DFT results

## Sr2Ni4GeSi(10-10) slab (P-3m1, #164), 7.0 Å film
r2SCAN results
surface formation energy: 1.54 J m⁻²

## MgLa2O4(110) slab (Cmce, #64), 10.0 Å film
WC results
remark: doubtful: it includes the strain energy of another functional's geometry
surface formation energy: 1.42 J m⁻²

## BaIrGa2 (R-3m), (11-20) surface, 4.3 Å film
PBEsol results
surface formation energy: 0.88 J m⁻²

## ScPdGa(11-20) slab (P-6m2, #187), 8.7 Å film
HSEsol results
remark: doubtful: it includes the strain energy of another functional's geometry
surface formation energy: 1.76 J m⁻²

## InSiO3 (P-31m), (11-20) surface, 9.5 Å film
HSE06 results
surface formation energy: 0.94 J m⁻²

## Sc2MoMn(110) slab (P4mm, #99), 4.3 Å film
r2SCAN results
surface formation energy: 1.65 J m⁻²

## Nb4AlB(101) slab (P4/mcc, #124), 7.7 Å film
r2SCAN results
surface formation energy: 2.65 J m⁻²

## BaZnIn3 (I4mm), (100) surface, 7.1 Å film
r2SCAN results
surface formation energy: 0.71 J m⁻²